{"formula": "reconstructed clean m-HfO2(001) surface, subsequently with O exchanged for 2 F (2.8 per nm²)", "case": "recoil ejection of HfF2 from the surface, kick along the outward normal to the group HfF2 as a whole with ligands that it shared with its neighbours, which has 4 Hf-O and 2 F-Hf bonds to the surface and whose Hf lies 1.21 Å below the highest atom, 1.06 nm² cell at 0 K, one trajectory after a recoil of 21.6 eV, the departing fragment being the kicked atoms with any ligands that hung on them, less any that have broken away", "xc": "r2SCAN molecular dynamics", "rise of the departing fragment (at 113.37 fs) [Å]": 3.51, "rise of the departing fragment (at 140.59 fs) [Å]": 4.04, "rise of the departing fragment (at 169.65 fs) [Å]": 4.53, "rise of the departing fragment (at 201.2 fs) [Å]": 5.01}